Calculated properties

1. NbTaSc2N4 (space group P3m1, No. 156), +1.2% biaxial strain in the (11-20) plane: PBE strain perpendicular to the (11-20) plane -0.663 %
2. Pt2Si3C3Sn2 (space group P3m1, No. 156), -2.4% biaxial strain in the (11-20) plane: rVV10 strain perpendicular to the (11-20) plane 2.115 %
3. GaInNAs (space group P3m1, No. 156), -0.5% biaxial strain in the (11-20) plane: r²SCAN strain perpendicular to the (11-20) plane 0.375 %
4. CuPt-type Ga2AsSb, +2.4% biaxial strain in the (11-20) plane: PBEsol strain perpendicular to the (11-20) plane -1.298 %
5. HfC (space group R3m), +2.4% biaxial strain in the (11-20) plane: PBEsol strain perpendicular to the (11-20) plane -2.635 %
6. Mo5HfCN5 (space group P3m1, No. 156), -1.5% biaxial strain in the (11-20) plane: r²SCAN strain perpendicular to the (11-20) plane 1.191 %
7. Ba2ZrVS6 (space group P-3m1), -1.5% biaxial strain in the (11-20) plane: PBE strain perpendicular to the (11-20) plane 0.979 %
8. wurtzite cadmium monoxide (space group P63mc, No. 186), -1% biaxial strain in the (11-20) plane: PBEsol strain perpendicular to the (11-20) plane 1.434 %
9. hexagonal La2O3 (space group P-3m1), -1.5% biaxial strain in the (11-20) plane: PBEsol strain perpendicular to the (11-20) plane 1.546 %
10. RuZrSi (space group P-62m, No. 189), +1% biaxial strain in the (11-20) plane: r²SCAN strain perpendicular to the (11-20) plane -0.754 %
11. AlNb4C3 MAX phase, -2.25% biaxial strain in the (11-20) plane: r²SCAN strain perpendicular to the (11-20) plane 1.473 %
12. 2H-carborundum, +2% biaxial strain in the (11-20) plane: PBEsol strain perpendicular to the (11-20) plane -0.595 %
13. 2H-copper indium oxide, -0.8% biaxial strain in the (11-20) plane: PBE strain perpendicular to the (11-20) plane 0.816 %
14. stumpflite (PtSb), -2% biaxial strain in the (11-20) plane: PBE strain perpendicular to the (11-20) plane 2.377 %
15. ScGaO3 (space group P63/mmc), +2.4% biaxial strain in the (11-20) plane: r²SCAN strain perpendicular to the (11-20) plane -2.060 %
16. Co6MoW (space group P-6m2, No. 187), -0.8% biaxial strain in the (11-20) plane: PBE strain perpendicular to the (11-20) plane 0.599 %